First-principles data

Calculations on Hf3P2 (Pnma) (r2SCAN structure, axes b < c < a) with hybrid DFT (HSE06) yield a ballistic conductance per unit area across the (111) plane of 0.263 ×10¹⁵ S/m².
Calculations on the Sr-Ag compound SrAg2 (Imma) (r2SCAN-relaxed structure, a < b < c) with hybrid DFT (HSE06) yield a ballistic conductance per unit area across the (111) plane of 0.438 ×10¹⁵ S/m².